Simulation summary

| Compound | Symmetry | System | Theory | E$_{vac}$ − E$_{CBM}$ [eV] | experiment |
|---|---|---|---|---|---|
| barium tungstate (BaWO$_{4}$) | I4$_{1}$/amd, no. 141 | (1 1 0) face, 5.7 Å film | DFT-PBEsol | 2.49 | - |
| titania (TiO$_{2}$) | Pnma, no. 62 | (0 0 1) face, 9.0 Å film | DFT-PBEsol | 4.01 | TiO2 (phase not stated): electron affinity 3.9 eV |
| claudetite (As2O3) | P21/c | sheet, 2 layers | r2SCAN+rVV10 | 1.97 | - |
| Cd$_{2}$SSe(11$\bar{2}$0) | R$\bar{3}$m, no. 166 | 4.0 Å film | DFT-PBE | 4.30 | - |